DFT results

## HF-assisted H2O2 oxidation of the Si-Si bond of the Si model cluster SiH(SiH3)F-SiH3 in aqueous solution, stepwise oxidation mechanism, with 3 additional explicit waters, etchant as a preformed complex at 1 M
LC-ωPBE-D3(BJ)/SMD//B3LYP-D4 results
remark: this method missed its lab check; the change with temperature is unreliable
decadic logarithm of the Eyring–Polanyi rate per bond in s⁻¹ at 80 °C with the pre-formed etchant complex at 1 mol dm⁻³: -3.1